DFT results

Crystal & Symmetry & System & Theory & Remark & Result \\
\hline
Cu2GeSTe2 & Imm2 & +1.5% uniaxial strain along [001] & PET-OMat-S (machine-learned potential) & - & energy difference ΔE with respect to the unstrained lattice 0.510 meV atom⁻¹; stress along the uniaxial loading direction (positive for tension) 0.467 GPa \\
AlBN2 & P3m1 & +1% biaxial strain in the (0001) plane, other dimensions held & PET-MAD-S 1.6 (machine-learned potential) & - & energy difference ΔE with respect to the unstrained lattice 3.119 meV atom⁻¹; direction-averaged in-plane stress σ$_{ip}$ (positive for tension) 5.948 GPa \\
chalcopyrite magnesium silicon diphosphide & - & under uniaxial strain of +2% in the [110] direction, other dimensions fixed & BLYP & - & energy difference ΔE with respect to the unstrained lattice 3.207 meV atom⁻¹; stress along the uniaxial loading direction (positive for tension) 2.333 GPa \\
ordered Ta$_4$Al$_{0.5}$Ga$_{0.5}$Ge & P422 & ε$_{biax}$ = +1.2% in the (001) plane & HSE06 & doubtful & energy difference ΔE with respect to the unstrained lattice 6.174 meV atom⁻¹ \\
TeO$_2$ (tellurium(IV) oxide) & Fdd2 & ε$_{biax}$ = +2% in the (001) plane & r²SCAN+rVV10 & - & energy difference ΔE with respect to the unstrained lattice 4.252 meV atom⁻¹; direction-averaged in-plane stress σ$_{ip}$ (positive for tension) 2.376 GPa \\
Li2HgSnSeTe3 & Cm & +0.8% uniaxial strain along [010] & LDA & - & energy difference ΔE with respect to the unstrained lattice 0.227 meV atom⁻¹; stress along the uniaxial loading direction (positive for tension) 0.314 GPa \\
tetradymite Bi$_2$Te$_2$S & - & -3% uniaxial deformation along [11$\bar{2}$0] & r²SCAN+rVV10+SOC & - & energy difference ΔE with respect to the unstrained lattice 5.341 meV atom⁻¹; stress along the uniaxial loading direction (positive for tension) -1.823 GPa \\
orthorhombic BaSi2 & Pnma & +1.5% uniaxial strain along [001] & PET-OMat-S (machine-learned potential) & - & energy difference ΔE with respect to the unstrained lattice 0.857 meV atom⁻¹; stress along the uniaxial loading direction (positive for tension) 0.611 GPa \\
SrNbNO$_2$ & P4mm & shear strain of +1.5% between the [100] and [001] directions & optB88-vdW & - & energy difference ΔE with respect to the unstrained lattice 0.690 meV atom⁻¹; τ$_{shear}$ 1.053 GPa \\
2H-SiC & P63mc & +0.8% uniaxial strain along [1-100] & SCAN & - & energy difference ΔE with respect to the unstrained lattice 1.026 meV atom⁻¹; stress along the uniaxial loading direction (positive for tension) 4.052 GPa \\
cubic aluminium nitride & F$\bar{4}$3m & ε$_{biax}$ = +1% in the (001) plane & TM & - & energy difference ΔE with respect to the unstrained lattice 1.688 meV atom⁻¹; direction-averaged in-plane stress σ$_{ip}$ (positive for tension) 2.643 GPa \\
K$_2$CuIrH$_6$ & P$\bar{3}$m1 & +1% (0001) biaxial strain, out-of-plane dimension fixed & MACE-MPA-0+D3(BJ) (machine-learned potential) & - & energy difference ΔE with respect to the unstrained lattice 0.535 meV atom⁻¹; direction-averaged in-plane stress σ$_{ip}$ (positive for tension) 0.626 GPa \\
hexagonal diamond Si & P63/mmc & +1.5% biaxial strain in the (0001) plane, other dimensions held & LDA & - & energy difference ΔE with respect to the unstrained lattice 6.543 meV atom⁻¹; direction-averaged in-plane stress σ$_{ip}$ (positive for tension) 3.466 GPa \\
SnGeO4 & Pmmm & +4.5% uniaxial strain along [100], other dimensions held & rigid-ion Morse (force field) & - & energy difference ΔE with respect to the unstrained lattice 28.54 meV atom⁻¹; stress along the uniaxial loading direction (positive for tension) 17.97 GPa \\
K4SeSO6 & P3m1 & -3% biaxial strain in the (0001) plane & PBEsol & - & energy difference ΔE with respect to the unstrained lattice 6.263 meV atom⁻¹; direction-averaged in-plane stress σ$_{ip}$ (positive for tension) -1.837 GPa \\
HfSn$_2$Se$_6$ & R$\bar{3}$ & under uniaxial strain of +3.6% in the [11$\bar{2}$0] direction, other dimensions fixed & BEEF-vdW & - & energy difference ΔE with respect to the unstrained lattice 8.604 meV atom⁻¹; stress along the uniaxial loading direction (positive for tension) 2.515 GPa \\
M-YTaO4 & C2/c & +3% uniaxial strain along [100] & PBEsol & - & energy difference ΔE with respect to the unstrained lattice 5.931 meV atom⁻¹; stress along the uniaxial loading direction (positive for tension) 4.852 GPa \\
orthorhombic lanthanum lutetium oxide & - & ε$_{biax}$ = +1% in the (001) plane & PBEsol & - & energy difference ΔE with respect to the unstrained lattice 2.160 meV atom⁻¹; direction-averaged in-plane stress σ$_{ip}$ (positive for tension) 2.378 GPa \\
ordered Mg$_{0.25}$Zn$_{0.75}$Se$_{0.75}$Te$_{0.25}$ & P3m1 & +1% (11$\bar{2}$0) biaxial strain, out-of-plane dimension fixed & PET-OMAD-S (machine-learned potential) & - & energy difference ΔE with respect to the unstrained lattice 1.878 meV atom⁻¹; direction-averaged in-plane stress σ$_{ip}$ (positive for tension) 1.192 GPa \\
CdGaSbTe & R3m & +0.75% biaxial strain in the (0001) plane & r2SCAN & - & energy difference ΔE with respect to the unstrained lattice 1.004 meV atom⁻¹; direction-averaged in-plane stress σ$_{ip}$ (positive for tension) 0.666 GPa \\
AcAgOSe & P4/nmm & ε$_{biax}$ = +1.5% in the (110) plane & PBEsol & - & energy difference ΔE with respect to the unstrained lattice 3.407 meV atom⁻¹; direction-averaged in-plane stress σ$_{ip}$ (positive for tension) 1.744 GPa \\
GeSiO4 & Cmmm & -3% biaxial strain in the (001) plane, other dimensions held & r2SCAN & - & energy difference ΔE with respect to the unstrained lattice 33.50 meV atom⁻¹; direction-averaged in-plane stress σ$_{ip}$ (positive for tension) -21.95 GPa \\
K$_3$InI$_4$ & I4/mmm & +1% uniaxial deformation along [100] & PBEsol & - & energy difference ΔE with respect to the unstrained lattice 0.411 meV atom⁻¹; stress along the uniaxial loading direction (positive for tension) 0.306 GPa \\
GaAlN2 & Pmmn & +3% shear strain between [010] and [001] & r2SCAN & - & energy difference ΔE with respect to the unstrained lattice 6.899 meV atom⁻¹; τ$_{shear}$ 8.331 GPa \\
ordered Si$_{0.5}$Ge$_{0.375}$Sn$_{0.125}$ & Cm & ε$_{biax}$ = -3% in the (001) plane & HSE06 & - & energy difference ΔE with respect to the unstrained lattice 19.46 meV atom⁻¹; direction-averaged in-plane stress σ$_{ip}$ (positive for tension) -4.588 GPa \\
cubic Ca2Sn & Fm-3m & +2% uniaxial strain along [001] & PET-OMat-S+D3(BJ) (machine-learned potential) & - & energy difference ΔE with respect to the unstrained lattice 2.548 meV atom⁻¹; stress along the uniaxial loading direction (positive for tension) 1.179 GPa \\
MgAl2O4 spinel & Fd-3m & -1.2% uniaxial strain along [111] & PBEsol & - & energy difference ΔE with respect to the unstrained lattice 1.470 meV atom⁻¹; stress along the uniaxial loading direction (positive for tension) -4.122 GPa \\
K$_2$NaIrH$_6$ & Fm$\bar{3}$m & +1.6% (110) biaxial strain, out-of-plane dimension fixed & LDA & - & energy difference ΔE with respect to the unstrained lattice 1.409 meV atom⁻¹; direction-averaged in-plane stress σ$_{ip}$ (positive for tension) 1.321 GPa \\
Ta$_2$O$_5$ (ditantalum pentoxide) & Cmmm & shear strain of +1.8% between the [100] and [010] directions & r2SCAN & - & energy difference ΔE with respect to the unstrained lattice 0.204 meV atom⁻¹; τ$_{shear}$ 0.263 GPa \\
fluorite-type PtSn$_2$ & - & +2% (111) biaxial strain, out-of-plane dimension fixed & PET-OMAD-S (machine-learned potential) & - & energy difference ΔE with respect to the unstrained lattice 9.610 meV atom⁻¹; direction-averaged in-plane stress σ$_{ip}$ (positive for tension) 3.240 GPa \\
delafossite LaCuO$_2$ & - & ε$_{biax}$ = -1.2% in the (0001) plane & PET-OMAD-S (machine-learned potential) & - & energy difference ΔE with respect to the unstrained lattice 2.598 meV atom⁻¹; direction-averaged in-plane stress σ$_{ip}$ (positive for tension) -1.619 GPa \\
SnGe5N8 & F-43m & -0.8% biaxial strain in the (001) plane & BEEF-vdW & - & energy difference ΔE with respect to the unstrained lattice 1.406 meV atom⁻¹; direction-averaged in-plane stress σ$_{ip}$ (positive for tension) -2.443 GPa \\